DFT results

## glassy Hf₂Si₂O₅N₂, reaction Hf-O + H2 → Hf-H + H-O of one molecule with one Hf-O bond, one representative bond, d(Hf–O) = 2.17 Å, attacked Hf bound to 6 O + 1 N, leaving O to 1 Si + 2 Hf, angles to the bond at O = 98°, 121°
rev-vdW-DF2 on r²SCAN+rVV10 geometries results
remark: the same calculation in r2SCAN+rVV10 missed its lab check on reaction energies; a learned potential made the glass; other bonds change too; the search is unsure in glasses with a metal; the attacked bond doesn't fully break
energy change on reaction, starting from the free gas and the gas-free glass (negative when favoured): 1.86 eV